rhombohedral Be4In5Ir3S16 (R-3m) was studied in r2SCANh, where its volume equals 18 Å³ per atom. MnCo4GaAl4 (R-3m) was studied in r2SCAN meta-GGA, where its largest site-resolved magnetic moment equals 3.11 Bohr magnetons, its magnetic polarization J equals 0.09 T, its abs(P(E_F)) equals 33 % and its energetic preference for ferromagnetism over the lowest-lying alternative ordering equals 6 meV per magnetic atom. Within r2SCAN0, Li2CaMgF6 (R3) is found to have a theoretical direct band gap of 11.19 eV, a crystal density of 2.95 g cm⁻³ and a formation energy ΔE_cp relative to the most competing phases of 61 meV per atom. Within DFT (PBE), orthorhombic Cu2FeS6 (Pnnm) is found to have a crystal density of 4.39 g cm⁻³, a formation energy ΔE_cp relative to the most competing phases of 55 meV per atom, an E_coh of 3.58 eV atom⁻¹ and an electronic density of states at the Fermi level N(E_F) of 0.49 per eV per atom. Within r2SCAN+U, orthorhombic ZnVSiO4 (Cmcm) is found to have a volume of 11 Å³ per atom. trigonal K6Te5 (P31m) was studied in DFT (PBE), where its crystal density equals 2.84 g cm⁻³, its formation energy ΔE_cp relative to the most competing phases equals 33 meV per atom and its E_coh equals 2.44 eV atom⁻¹. trigonal CsBi2CuS4 (P-3m1) was studied in HSE06 hybrid DFT, where its theoretical electronic band gap equals 1.8 eV. Within r2SCAN meta-GGA, Cs3Li5Ge2 (P-3m1) is found to have an enthalpy of formation of -0.1 eV atom⁻¹. Within r2SCAN+rVV10, hexagonal GdAuSb (P6_3/mmc) is found to have a crystal density of 10.74 g cm⁻³, a formation energy ΔE_cp relative to the most competing phases of 6 meV per atom, an E_coh of 4.61 eV atom⁻¹ and an electronic density of states at the Fermi level N(E_F) of 0.04 per eV per atom. tetragonal Li2MnBN4 (I-4) was studied in DFT (PBE), where its volume equals 9 Å³ per atom. Within r2SCAN+U, TlSr2MnO5 (P4/mmm) is found to have a crystal density of 6.91 g cm⁻³ and a formation energy ΔE_cp relative to the most competing phases of 35 meV per atom. Ca2Ag3Pb (P6/mmm) was studied in r2SCAN meta-GGA, where its rigidity modulus equals 17 GPa and its Young's modulus equals 46 GPa.